sodium thallium oxide (NaTlO) in C2/m, #12 by r2SCAN → density 6.91 g/cm^3, cohesive energy per atom 3.03 eV per atom
Mn-Fe compound MnFe5 in P4/mmm, #123 by r2SCAN → density 7.72 g/cm^3, ΔE vs. competing phases 56 meV per atom, cohesive energy per atom 4.37 eV per atom, total density of states (TDOS) at E_F 0.80 per eV per atom
rutile SnO2 in P42/mnm by r2SCAN → density 6.90 g/cm^3, ΔE vs. competing phases -514 meV per atom, cohesive energy per atom 4.85 eV per atom [expt.: density 7 g/cm³ (tetragonal), cohesive energy 330 kcal/mol (atomization energy per formula unit)]
nickeline (NiAs) by r2SCAN → density 7.87 g/cm^3, ΔE vs. competing phases 8 meV per atom, cohesive energy per atom 4.05 eV per atom, total density of states (TDOS) at E_F 0.46 per eV per atom [expt.: density 7.78 g/cm³]
SrCa3Mg4Si8O24 in P2, #3 by r2SCAN → density 3.41 g/cm^3, ΔE vs. competing phases 2 meV per atom, cohesive energy per atom 6.20 eV per atom
potassium sodium aluminum oxide (K2NaAlO3) in C2/m, #12 by r2SCAN → density 2.70 g/cm^3, ΔE vs. competing phases 27 meV per atom, cohesive energy per atom 4.32 eV per atom
TiNb2C2 in C2/m by r2SCAN → density 6.69 g/cm^3, ΔE vs. competing phases 15 meV per atom, cohesive energy per atom 7.30 eV per atom, total density of states (TDOS) at E_F 0.43 per eV per atom
KPF6 in R-3, #148 by r2SCAN → density 2.95 g/cm^3, ΔE vs. competing phases -194 meV per atom, cohesive energy per atom 4.21 eV per atom [expt.: KPF6 (phase not stated): density 2.55 g/cm³ (298 K)]
strontium beryllium nitride (Sr2BeN2) in C2/m, #12 by r2SCAN → density 3.97 g/cm^3, ΔE vs. competing phases 100 meV per atom, cohesive energy per atom 4.28 eV per atom
ScPd3Sn in Cmcm by r2SCAN → density 9.47 g/cm^3, ΔE vs. competing phases 4 meV per atom, cohesive energy per atom 4.71 eV per atom, total density of states (TDOS) at E_F 0.42 per eV per atom
barium sulfide (Ba2S3) in I41md, #109 by r²SCAN+rVV10 → density 4.33 g/cm^3, ΔE vs. competing phases 39 meV per atom, cohesive energy per atom 4.69 eV per atom [expt.: density 4.13 g/cm³ (single crystal, X-ray density, X-ray diffraction)]
Ni4TiGeO8 in F-43m, #216 by r2SCAN → density 5.67 g/cm^3, ΔE vs. competing phases 0 meV per atom, cohesive energy per atom 5.37 eV per atom